Simulation summary

| Formula | Case | Functional | Remark | Result |
|---|---|---|---|---|
| α-Al2O3 (0001) (hydroxylated, bridging OH: 15.3 nm⁻²) | C atom (bonded to H and 3 C; one of 3 alike) of intact adsorbed Al(iBu)3, adsorption density 0.73 nm⁻² | HSE06 ΔSCF on r²SCAN+rVV10 geometries | not checked against measurements | core-level C 1s binding-energy shift (relative to C bonded to H and 3 C in gaseous Al(iBu)3) -1.67 eV |
| wet-etch reaction in which aqueous OH⁻ breaks the Si-Si bond of silicon modeled as a Si(SiH3)2(OH)-SiH3 cluster | 4 additional explicit H₂O, etchant at 1 mol L⁻¹, associative reaction path | PBE0-D3(BJ)/SMD//B3LYP-D4 | this method missed its lab check | ΔG‡(25 °C, largest rise from reactants or any earlier minimum) 53.6 kJ mol⁻¹; log10 k (Eyring, per bond, k in s⁻¹, 25 °C, 1 M etchant) 3.4 |
| otherwise hydrogen-covered AlN(0001) surface | reaction B(C2H5)3(g) + NH2* → NH(B(C2H5)2)* + C2H6(g) (exchange with a surface group; the two bonds swap partners) at a surface Al atom, H on three top atoms in four, a neighbouring Al bears H, 1.00 nm² cell | r²SCAN+rVV10 | includes a rearrangement of the surface; the surface rearranged as it relaxed | change in zero-point energy upon adsorption, before any reaction 0.03 eV |
| α-cristobalite SiO2(101) surface with 4.9 single silanol groups per nm² | band of the symmetric Si-C stretch of CH3 bonded to Si (mixed with the symmetric Si-O stretch of O bonded to two Si; one mode per cell) at the reacting site before the step O-SiMe3* + InMe3 → O-InMe2* + SiMe4 (earlier: SiMe3(NMe2) binds at O-H and loses NMe2 as HNMe2), cell covering 1.6 square nanometres | rev-vdW-DF2 | not checked against measurements; less sure, as it couples to atoms that were held | IIR per cell (E ⊥ surface) 4.5 km/mol |